* Mn5Si (space group #65): DFT (r2SCAN) V/N 13.2 Å3/atom
* Pb2YInS5 (space group #36): r²SCAN+rVV10 V/N 24.4 Å3/atom
* Mn2Pt5Zn (space group Pbam): DFT (r2SCAN) V/N 14.7 Å3/atom
* CaAgAl6 (space group #123): DFT (r2SCAN) V/N 19.9 Å3/atom